DFT-r2SCAN run on oxygen vacancy, amorphous InGaZnO4, 3 K/ps cooling, sample-averaged, Fermi level at the conduction band minimum (n-type limit), ½O2 reference (remark: a learned potential made the glass; not checked against measurements) finished: formation energy at the most stable site (charge +2) = 2.00 eV, formation energy at the most stable site (charge 0) = 2.80 eV